Simulation summary

Task: estimate the r2SCAN result for NpNb$_{2}$O$_{8}$ in C2/m.
Answer: net magnetic moment μ 0.00 μB per atom

Task: estimate the r2SCAN result for ZrNi$_{4}$Al$_{8}$ in I4/mmm.
Answer: R at λ = 450 nm 48 %, R at λ = 550 nm 49 %, R at λ = 633 nm 54 % and R at λ = 650 nm 55 %

Task: estimate the r2SCAN result for Ni$_{7}$Sn in Fm-3m.
Answer: imaginary part of the dielectric constant due to interband transitions at 0.5 eV 169, imaginary part of the dielectric constant due to interband transitions at 0.75 eV 82, imaginary part of the dielectric constant due to interband transitions at 1 eV 45, imaginary part of the dielectric constant due to interband transitions at 1.25 eV 39, imaginary part of the dielectric constant due to interband transitions at 1.5 eV 25 and imaginary part of the dielectric constant due to interband transitions at 2 eV 19

Task: estimate the r2SCAN result for LaAg$_{2}$ in P6/mmm.
Answer: lanthanum 5d density of states at the Fermi energy per eV per lanthanum atom 1.40, lanthanum 4f density of states at the Fermi energy per eV per lanthanum atom 0.16 and silver 4d density of states at the Fermi energy per eV per silver atom 0.041

Q: What does r2SCAN give for ordered SrAu$_{2}$Ga$_{1.5}$Al$_{0.5}$ in P-4m2?
A: The imaginary part of the dielectric constant due to interband transitions at 0.5 eV is 81, the imaginary part of the dielectric constant due to interband transitions at 0.75 eV is 45, the imaginary part of the dielectric constant due to interband transitions at 1 eV is 29, the imaginary part of the dielectric constant due to interband transitions at 1.25 eV is 24, the imaginary part of the dielectric constant due to interband transitions at 1.5 eV is 24 and the imaginary part of the dielectric constant due to interband transitions at 2 eV is 22.

Task: estimate the r2SCAN+U shifted to the HSE06 gap result for Cr3V(PO4)6 in P1.
Answer: static index of refraction (electronic only) 2.61, ε$_{∞}$ 6.81, n(589 nm) 2.12, optical anisotropy Δn in the long-wavelength limit 0.278, birefringence at 589 nm 0.376 and energy at which direct absorption first reaches 1 per micrometre 1.29 eV

Task: estimate the r2SCAN result for V$_{3}$Se$_{2}$S$_{2}$ in C2/m.
Answer: E$_{f}$ -1.18 eV atom⁻¹

Task: estimate the r2SCAN result for MgRh2Ga5 in Immm.
Answer: E$_{f}$ -0.41 eV atom⁻¹

Q: What does HSE06 give for CoZr$_{6}$N$_{4}$ in Cmcm?
A: The largest absolute integrated magnetization in any Co atomic sphere is 1.59 Bohr magnetons.

Q: What does r2SCAN+rVV10 give for C$_{8}$H$_{20}$N$_{6}$O$_{4}$S$_{2}$ in P-1?
A: The N 2p electron count per atom (filled states) is 3.9, the occupied N 2p band centre relative to the VBM is -6.27 eV, the S 3p electron count per atom (filled states) is 4.4 and the occupied S 3p band centre relative to the VBM is -1.57 eV.

Q: What does r2SCAN give for MoPt$_{3}$ in I4/mmm?
A: The R at λ = 450 nm is 65 %, the R at λ = 550 nm is 68 %, the R at λ = 633 nm is 66 % and the R at λ = 650 nm is 65 %.

Task: estimate the r2SCAN result for MgCu$_{6}$In in Amm2.
Answer: cell volume per atom 13.4 Å³/atom

Q: What does r2SCAN give for La3NiRh6Pt2 in R-3m?
A: The lanthanum 5d density of states at the Fermi energy per eV per lanthanum atom is 0.19, the lanthanum 4f density of states at the Fermi energy per eV per lanthanum atom is 0.043, the nickel 3d density of states at the Fermi energy per eV per nickel atom is 0.57, the rhodium 4d density of states at the Fermi energy per eV per rhodium atom is 0.63 and the platinum 5d density of states at the Fermi energy per eV per platinum atom is 0.35.

Task: estimate the r2SCAN result for NbC (columbium carbide) in P6$_{3}$/mmc.
Answer: ⟨V$_{Bader}$⟩(Nb) 11.0 Å3 and ⟨V$_{Bader}$⟩(C) 11.5 Å3

Q: What does r2SCAN+rVV10 give for ordered Cd$_{0.75}$Zn$_{0.25}$Br$_{2}$ in R-3m?
A: The conduction-band effective mass is 0.29 m₀.

Q: What does r2SCAN+rVV10 give for C18H48Si4Sn in R3?
A: The first-order pressure coefficient of the electronic gap is 152 meV/GPa, the calculated ∂E$_{g}$/∂(ln V) is -1.44 eV, the calculated a$_{V}$ (lowest direct gap) is -1.67 eV and the bulk modulus B is 9.5 GPa.